Calculated properties

Ca2TiPtO6 [I4/m, No. 87]; HSE; highest zone-centre vibration of the computed cell: 849.5 cm⁻¹